Simulation summary

ScSnSe3 in R-3
functional: r2SCAN+rVV10
density: 4.86 g/cm³
cohesive energy: 4.29 eV/atom

Cs₈Ag₃ in P-3m1
functional: DFT (r2SCAN)
density: 2.34 g/cm³
cohesive energy: 1.25 eV/atom

AlF₃ in Fd-3m
functional: DFT (r2SCAN)
density: 2.49 g/cm³
energy above competing phases: 20 meV/atom
cohesive energy: 5.41 eV/atom
experimental value: AlF3 (R-3c): cohesive energy 5.35 eV per atom (heats of formation); AlF3 (trigonal, R-3c): density 3.1 g/cm³

PtGeS in P213
functional: r2SCAN+rVV10
density: 9.79 g/cm³
energy above competing phases: 18 meV/atom
cohesive energy: 5.09 eV/atom